CaAg3Ga (I4mm) was studied in GGA-PBEsol, where its incompressibility equals 71 GPa.
LaCeTiAlO6 (R3) was studied in LDA, where its N(E) within ~0.4 eV of EF equals 0.974 states/eV per atom, its spin polarization P close to the Fermi level equals 75.17 % and its largest atomic spin magnetic moment equals 1.068 μ_B.
SrPtO3 (Imma) (+1% biaxial strain in the (100) plane) was studied in MACE-MPA-0 (machine-learned potential), where its ΔE vs. the undeformed cell equals 1.967 meV/atom and its average of the two in-plane principal stresses (tension taken as positive) equals 2.394 GPa.
WRu2Zn (P4/mmm) was studied in r2SCAN+D3(BJ)-ATM+SOC, where its ΔEf equals -0.11 eV atom⁻¹.
Within GGA-PBEsol, Cu2SnS3 (dicopper tin trisulfide) (Imm2) (+2% biaxial strain in the (001) plane) is found to have a N(E) within ~0.2 eV of EF of 0.079 states/eV per atom, a ΔE vs. the undeformed cell of 3.902 meV/atom and an average of the two in-plane principal stresses (tension taken as positive) of 1.577 GPa.
Zr4Co4ZnAg (C2/m) was studied in SOGGA, where its N(E) within ~0.4 eV of EF equals 0.922 states/eV per atom and its excess enthalpy over a mechanical mixture of Immm Zr2Co2Ag and Immm Zr2Co2Zn equals -0.795 meV/atom.
CsMgAs (C2/m) was studied in r²SCAN, where its ΔEf equals -0.81 eV atom⁻¹.
Co4SiGe (P4/mmm) was studied in LDA (remark: doubtful), where its spin polarization P close to the Fermi level equals -37.74 % and its largest atomic spin magnetic moment equals 0.388 μ_B.